Calculated properties

| Formula | Case | Functional | Remark | Result |
|---|---|---|---|---|
| isolated slab with 8 metal-atom layers built from bulk ferroelectric Pca21 ZrO2 in the (011) orientation | polar axis [001], adsorbed species: OH⁻ (positive face) and H⁺ (negative face), 2 each per 38 Å² | one-shot HSE06 on r²SCAN+rVV10 orbitals and geometries | this method missed its lab check; sensitive to the arrangement of H; the k-mesh can miss a band edge | IP (bulk VBM, P⁺ surface) 6.61 eV; bulk-referenced ionization potential of the negatively polarized surface 6.05 eV |
| free-standing (110) slab of monoclinic (P21/c) HfO2 with 8 cation layers | Cl substituted for O at 2 Cl per O, 1 O replaced per 38 Å² on each face | r²SCAN+rVV10 | the same calculation in HSE06 missed its lab check; the k-mesh can miss a band edge | IE from the bulk valence band edge (two-face mean) 8.86 eV |